Calculated properties

When Lu_Y in strontium yttrium gold selenide SrYAuSe3 [Cmcm] (16.7% Lu substitution) is calculated with DFT-HSE06, the computed widest gap near the Fermi level is 2.016 eV and the computed gap between filled and empty levels is 2.016 eV.